Calculated properties

Mg2Cu3 [Cmce] by DFT (r2SCAN) => main component Vzz of the EFG tensor at Mg -1.28 ×10²¹ V/m², η of the EFG at Mg 0.01, magnitude of CQ(Mg) 6.18 MHz, highest Mg NQR frequency 1.85 MHz
Ba2Au6GaGe [Immm] by DFT (r2SCAN) => barium 5d density of states at the Fermi energy per eV per barium atom 0.42, gold 5d density of states at the Fermi energy per eV per gold atom 0.049, gallium 4s density of states at the Fermi energy per eV per gallium atom 0.048, gallium 4p density of states at the Fermi energy per eV per gallium atom 0.30, germanium 4s density of states at the Fermi energy per eV per germanium atom 0.067, germanium 4p density of states at the Fermi energy per eV per germanium atom 0.31
Sr3RhIn3Sn2 [P-62m] by DFT (r2SCAN) => Im ε_inter at ħω = 3 eV 11, Im ε_inter at ħω = 5 eV 5.6
Ni2Rh2GeSi [P4mm] by DFT (r2SCAN) => free-carrier plasma energy without interband screening 3.80 eV, lowest unscreened intraband plasma energy over electric-field directions 3.60 eV, lowest bulk plasmon energy 19.90 eV, opaque-surface solar absorptance α_sol 48 %, luminous transmittance of a 10 nm thick film 28 %, bandwidth of hyperbolic dispersion 0.00 eV